## Mg$_{2}$Cd$_{3}$TeS$_{4}$ (#119), Ag incorporated on the Mg sublattice
r²SCAN+rVV10, against HSE06's band edges results
defect's acceptor level, above the valence-band top: 0.38 eV
defect's deepest level, from the nearer band edge: 0.38 eV

## Ge$_{4}$Se$_{9}$ (#29), Be incorporated on the Ge sublattice
r²SCAN+rVV10, against HSE06's band edges results
defect's acceptor level, above the valence-band top: 1.18 eV
defect's deepest level, from the nearer band edge: 1.10 eV
peak of the defect's emission: 0.39 eV
defect's classical barrier to capture: 0.05 eV

## Cd4SeS3 (Pmn21), P on S's site
r²SCAN+rVV10, against HSE06's band edges results
defect's acceptor level, above the valence-band top: 0.82 eV
defect's deepest level, from the nearer band edge: 0.82 eV

## ordered In$_{0.5}$Al$_{0.5}$N (#26), P at an interstitial site
r²SCAN, against HSE06's band edges results
defect's acceptor level, above the valence-band top: 2.50 eV

## ordered GeSe$_{0.75}$S$_{0.25}$ (#31), Sb incorporated on the S sublattice
a hydrogen-like model (on r²SCAN's band mass) results
remark: a hydrogen-like estimate
defect's acceptor level, above the valence-band top: 0.00 eV
defect's deepest level, from the nearer band edge: 0.00 eV

## 3R-MoSe$_{2}$, F at an interstitial site
a hydrogen-like model (on r²SCAN+rVV10's band mass) results
remark: a hydrogen-like estimate
defect's acceptor level, above the valence-band top: 0.08 eV
defect's deepest level, from the nearer band edge: 0.08 eV

## Ag$_{2}$GeO$_{3}$ (#19), Ga incorporated on the Ge sublattice
r²SCAN, against HSE06's band edges results
defect's acceptor level, above the valence-band top: 0.59 eV
defect's deepest level, from the nearer band edge: 0.59 eV

## zinc-blende InP (F-43m), C on P's site
a hydrogen-like model (on r²SCAN+rVV10's band mass) results
remark: a hydrogen-like estimate
defect's acceptor level, above the valence-band top: 0.04 eV
defect's deepest level, from the nearer band edge: 0.04 eV

## SiB3 (Imma), Zn on Si's site
r²SCAN, against HSE06's band edges results
defect's acceptor level, above the valence-band top: 1.44 eV
defect's deepest level, from the nearer band edge: 0.74 eV

## CuCdGaS$_{3}$ (#8), P incorporated on the S sublattice
r²SCAN, against HSE06's band edges results
defect's acceptor level, above the valence-band top: 0.82 eV
defect's deepest level, from the nearer band edge: 0.59 eV
peak of the defect's emission: 0.68 eV
defect's classical barrier to capture: 0.79 eV

## AgSbSe (#62), F at an interstitial site
a hydrogen-like model (on r²SCAN+rVV10's band mass) results
remark: a hydrogen-like estimate
defect's acceptor level, above the valence-band top: 0.02 eV
defect's deepest level, from the nearer band edge: 0.02 eV

## olivine Mg$_{2}$GeO$_{4}$, Ga incorporated on the Ge sublattice
r²SCAN, against HSE06's band edges results
defect's acceptor level, above the valence-band top: 2.03 eV
defect's deepest level, from the nearer band edge: 2.03 eV

## ordered Mg$_{0.2}$Zn$_{0.8}$Te (#156), Bi incorporated on the Te sublattice
r²SCAN+rVV10, against HSE06's band edges results
defect's acceptor level, above the valence-band top: 0.79 eV
defect's deepest level, from the nearer band edge: 0.79 eV
peak of the defect's emission: 1.14 eV
defect's classical barrier to capture: 0.89 eV

## protoenstatite (MgSiO$_{3}$), F at an interstitial site
r²SCAN, against HSE06's band edges results
defect's acceptor level, above the valence-band top: 2.11 eV
defect's deepest level, from the nearer band edge: 2.11 eV

## Ag$_{6}$SiO$_{4}$(SO$_{4}$) (#141), Co incorporated on the Si sublattice
r²SCAN, against HSE06's band edges results
defect's acceptor level, above the valence-band top: 0.87 eV
defect's deepest level, from the nearer band edge: 0.03 eV

## Al$_{2}$CO (#166), Mg incorporated on the Al sublattice
a hydrogen-like model (on r²SCAN's band mass) results
remark: a hydrogen-like estimate
defect's acceptor level, above the valence-band top: 0.07 eV
defect's deepest level, from the nearer band edge: 0.07 eV

## ordered Cd$_{0.875}$Zn$_{0.125}$Te (#216), Ag incorporated on the Cd sublattice
r²SCAN+rVV10, against HSE06's band edges results
defect's acceptor level, above the valence-band top: 0.19 eV
defect's deepest level, from the nearer band edge: 0.19 eV

## ordered CdSe$_{0.2}$S$_{0.8}$ (#160), As incorporated on the Se sublattice
r²SCAN+rVV10, against HSE06's band edges results
defect's acceptor level, above the valence-band top: 1.00 eV
defect's deepest level, from the nearer band edge: 0.71 eV

## Zn3TeSe2 (Cc), Bi on Te's site
r²SCAN+rVV10, against HSE06's band edges results
defect's acceptor level, above the valence-band top: 0.95 eV
defect's deepest level, from the nearer band edge: 0.95 eV
peak of the defect's emission: 1.02 eV
defect's classical barrier to capture: 0.86 eV

## ordered Ga$_{0.25}$Al$_{0.75}$N (#6), Zn incorporated on the Ga sublattice
r²SCAN, against HSE06's band edges results
defect's acceptor level, above the valence-band top: 1.20 eV
defect's deepest level, from the nearer band edge: 1.20 eV
peak of the defect's emission: 3.35 eV
defect's classical barrier to capture: 7.28 eV

## Sc2GeSe4 (Fd-3m), P on Se's site
r²SCAN+rVV10, against HSE06's band edges results
defect's acceptor level, above the valence-band top: 0.17 eV
defect's deepest level, from the nearer band edge: 0.17 eV
peak of the defect's emission: 0.93 eV
defect's classical barrier to capture: 1.48 eV

## SmBi2O4Br (P4/mmm), Se on Br's site
r²SCAN, against HSE06's band edges results
remark: 4f levels left out
defect's acceptor level, above the valence-band top: 1.10 eV
defect's deepest level, from the nearer band edge: 1.10 eV

## ordered Cd$_{0.8}$Zn$_{0.2}$Te (#160), Sb incorporated on the Te sublattice
r²SCAN+rVV10, against HSE06's band edges results
defect's acceptor level, above the valence-band top: 0.52 eV
defect's deepest level, from the nearer band edge: 0.52 eV

## post-perovskite MgGeO$_{3}$, Na incorporated on the Mg sublattice
r²SCAN, against HSE06's band edges results
defect's acceptor level, above the valence-band top: 1.27 eV
defect's deepest level, from the nearer band edge: 1.27 eV